Mo₃S₅Te, atomically thin sheet, strained +2% along both in-plane axes; DFT-PBE; harmonic mean of the directional hole effective masses: 2.486 mₑ; energy relative to the unstrained structure: 10.09 meV per atom; average in-plane stress σ2D (+ tensile, − compressive): 2.740 N/m
GeSi2N4 (Cc), -3% uniaxial strain along [001]; GFN1-xTB (tight binding) (remark: doubtful); harmonic mean of the directional hole effective masses: 2.316 mₑ
ScGe2TaO6 (Fm-3m), at 1.5 GPa; DFT-PBEsol (remark: doubtful); harmonic mean of the directional hole effective masses: 1.545 mₑ
O₉Pb₃Ti₂Zr (P4mm), +2.4% [001] uniaxial strain, lateral dimensions fixed; DFT-PBE; harmonic mean of the directional hole effective masses: 0.681 mₑ; energy relative to the unstrained structure: 0.945 meV per atom; uniaxial normal stress (compression negative): 0.889 GPa